Q: What does MACE-MPA-0+D3(BJ) (machine-learned potential) give for Ga2Al4P3As3 [Pm] (-1% biaxial strain in the (001) plane)?
A: The energy relative to the unstrained cell is 2.425 meV/atom and the mean in-plane stress, positive in tension is -1.831 GPa.

Q: What does PET-OMAD-S (machine-learned potential) give for InWN3 [Pmc21, orthorhombic] (+3% equibiaxial strain in (001), other strain components zero)?
A: The energy relative to the unstrained cell is 24.71 meV/atom and the mean in-plane stress, positive in tension is 9.744 GPa.

Task: estimate the r2SCAN meta-GGA result for Ag9Cu3Sn4 [Pm, monoclinic] (-3% isotropic strain within the (010) plane) (remark: doubtful).
Answer: energy relative to the unstrained cell 14.75 meV/atom

Q: What does GGA-PBEsol give for lanthanum lutetium oxide [P3m1, trigonal] (uniaxial strain ∥ [11-20]: +1.5%, transverse dimensions constant)?
A: The energy relative to the unstrained cell is 1.949 meV/atom and the uniaxial stress, positive in tension is 3.260 GPa.

Task: estimate the r2SCAN meta-GGA result for CoRh3Bi4P4 [P1, triclinic] (-2% isotropic strain within the (100) plane).
Answer: energy relative to the unstrained cell 13.13 meV/atom and mean in-plane stress, positive in tension -5.524 GPa

Task: estimate the DFT-LDA result for nevskite (bismuth monoselenide) [P-3m1, trigonal] (+3% [11-20]/[0001] shear strain).
Answer: energy relative to the unstrained cell 2.744 meV/atom and shear stress 1.037 GPa

Q: What does PET-MAD-S 1.6 (machine-learned potential) give for In6S7 [P21/m] (+1.6% uniaxial strain along [010])?
A: The energy relative to the unstrained cell is 1.394 meV/atom and the uniaxial stress, positive in tension is 1.174 GPa.

Task: estimate the PET-OMat-S (machine-learned potential) result for ordered Cd0.5Hg0.5S [Pna21, orthorhombic] (-0.75% isotropic strain within the (001) plane).
Answer: energy relative to the unstrained cell 0.809 meV/atom and mean in-plane stress, positive in tension -0.651 GPa

Task: estimate the rev-vdW-DF2 result for HfZr2Se6 [P-31c] (-1% biaxial strain in the (0001) plane).
Answer: energy relative to the unstrained cell 2.199 meV/atom and mean in-plane stress, positive in tension -1.375 GPa

Task: estimate the MACE-MPA-0 (machine-learned potential) result for Ti6IrCo [I4/mmm] (+2.25% shear strain between [110] and [001]).
Answer: energy relative to the unstrained cell 1.824 meV/atom and shear stress 1.667 GPa

Q: What does r2SCAN meta-GGA give for RbBrCl2 [R-3m, rhombohedral] (-1% isotropic strain within the (0001) plane)?
A: The energy relative to the unstrained cell is 0.942 meV/atom and the mean in-plane stress, positive in tension is -0.356 GPa.

Task: estimate the EAM (force field) result for MoPt5Cu4 [P4/mmm, tetragonal] (-1% isotropic strain within the (001) plane).
Answer: energy relative to the unstrained cell 1.069 meV/atom and mean in-plane stress, positive in tension -1.301 GPa

Task: estimate the PET-OMat-S (machine-learned potential) result for Ta2RhAuCo2Cd2 [P-4m2, tetragonal] (+2% isotropic strain within the (110) plane).
Answer: energy relative to the unstrained cell 9.955 meV/atom and mean in-plane stress, positive in tension 4.949 GPa

Q: What does rigid-ion Morse (force field) give for Mg2GeO4 [I-42d] (-3% biaxial strain in the (001) plane)?
A: The energy relative to the unstrained cell is 2.098 meV/atom and the mean in-plane stress, positive in tension is -0.622 GPa.

Task: estimate the SevenNet-0 (machine-learned potential) result for Ti4NbCo5 [P4/mmm, tetragonal] (-2.4% equibiaxial strain in (100), other strain components zero).
Answer: energy relative to the unstrained cell 17.57 meV/atom and mean in-plane stress, positive in tension -9.268 GPa

Task: estimate the HISS result for ordered Mg2Sc3Hf0.5Zr0.5 [I4/mmm, tetragonal] (-2% isotropic strain within the (001) plane) (remark: doubtful).
Answer: energy relative to the unstrained cell 3.344 meV/atom

Q: What does DFT-LDA give for MgZrF6 [P4/mmm] (+0.8% biaxial strain in the (001) plane)?
A: The energy relative to the unstrained cell is 1.819 meV/atom and the mean in-plane stress, positive in tension is 2.187 GPa.

Q: What does PET-OMat-S (machine-learned potential) give for TaMo2B2 [P4/mbm] (+0.8% biaxial strain in the (001) plane)?
A: The energy relative to the unstrained cell is 2.359 meV/atom and the mean in-plane stress, positive in tension is 3.903 GPa.

Q: What does r2SCAN meta-GGA give for AlGaNb2O8 [Cm] (+1% uniaxial strain along [001], other dimensions held)?
A: The energy relative to the unstrained cell is 1.036 meV/atom and the uniaxial stress, positive in tension is 3.103 GPa.

Task: estimate the rigid-ion Morse (force field) result for Ba3ZrTi2O9 [Pmm2, orthorhombic] (+3% isotropic strain within the (010) plane) (remark: doubtful).
Answer: energy relative to the unstrained cell 20.16 meV/atom and mean in-plane stress, positive in tension 7.295 GPa

Q: What does MACE-MPA-0 (machine-learned potential) give for PdNi2B [Cmcm, orthorhombic] (-1% isotropic strain within the (001) plane)?
A: The energy relative to the unstrained cell is 1.682 meV/atom and the mean in-plane stress, positive in tension is -2.546 GPa.

Q: What does PET-OMAD-S (machine-learned potential) give for Mg2Sc2Pt3 [R-3m, rhombohedral] (+3% equibiaxial strain in (0001), other strain components zero)?
A: The energy relative to the unstrained cell is 24.19 meV/atom and the mean in-plane stress, positive in tension is 6.593 GPa.

Q: What does mBEEF give for InAl3BAs5 [R3m, rhombohedral] (+2.25% [11-20]/[1-100] shear strain) (remark: doubtful: the k-mesh, or the interpolation on it, may be too coarse)?
A: The energy relative to the unstrained cell is 1.355 meV/atom and the shear stress is 0.923 GPa.

Task: estimate the PET-OMat-S (machine-learned potential) result for ordered Sn1.5GeSi0.5N4 [R3m, rhombohedral] (uniaxial strain ε = +0.5% along [1-100]).
Answer: energy relative to the unstrained cell 0.290 meV/atom and uniaxial stress, positive in tension 1.637 GPa